First-principles data

In2SbAs in P-4m2 / PBEsol+D3 (remark: without LO-TO splitting) / highest zone-center phonon frequency 204 cm-1
Al2TeSe in P-6m2 / DFT (LDA) (remark: without LO-TO splitting) / highest zone-center phonon frequency 458 cm-1